Q: What does r2SCAN+rVV10 give for tetragonal MnO6SnSr2 (space group I4/m, no. 87) (-2.4% isotropic strain within the (001) plane)?
A: The calculated band gap is 1.60 eV.

Task: estimate the HSE03 result for orthorhombic AgIrNbPt (space group Pmmm, no. 47).
Answer: calculated band gap 0.00 eV

Task: estimate the WC result for tetragonal FHgRb (space group P4/nmm, no. 129) (at the lattice parameters of CsHgF).
Answer: calculated band gap 1.46 eV

Q: What does HSE06 give for tetragonal O2TeY2 (space group I4/mmm, no. 139) (-1.6% isotropic strain within the (110) plane)?
A: The calculated band gap is 1.72 eV.